Calculated properties

When HfV2SSe5 in P3m1 (on the lattice of HfZr2SSe5) is calculated with HSE12, the highest spin moment of any atom is 1.952 Bohr magnetons.

When In4PBi2Sb in No. 82 is calculated with PET-OMAD-S (machine-learned potential), the cell volume per atom is 33 Å^3/atom.

We ran r²SCAN on BeZnSnGeP4 in Ama2 (remark: doubtful: the gap is so narrow that the bands may be inverted) and found that its mh* (harmonic average over directions) is 0.203 m₀.

When ZnAs2Te in No. 160 (+0.5% equibiaxial strain in (0001)) is calculated with v2-sregTM, the theoretical minimum direct energy gap is 0.740 eV.

When Ga5InB2As8 in No. 160 is calculated with GGA-PBEsol, the cell volume per atom is 21 Å^3/atom.

We ran r²SCAN on Ga2In2SeTe3 in No. 160 (under biaxial strain of -3.6% in the (0001) plane, other dimensions fixed) and found that its average distance from each atom to its closest neighbor is 2.897 Å, its min. In–1NN distance is 2.817 Å and its longest In–X distance (X = first-shell neighbor) is 3.034 Å.

When cadmium metastannate in No. 167 (-1% equibiaxial strain in (0001)) is calculated with HSE, the onset energy of strong light absorption (abs. coeff. 10/μm) is 4.034 eV, the 589 nm reflectivity is 11.45 %, the refractive index at 589 nm is 2.023, the Im(ñ) at 589 nm is 0.000, the refractive index at 193 nm is 2.186 and the Im(ñ) at 193 nm is 0.429.

We ran SevenNet-l3i5 (machine-learned potential) on Pt3Rh3IrFe2 in No. 8 (+1.5% equibiaxial strain in (010)) (remark: not the ground state) and found that its cell volume per atom is 14 Å^3/atom.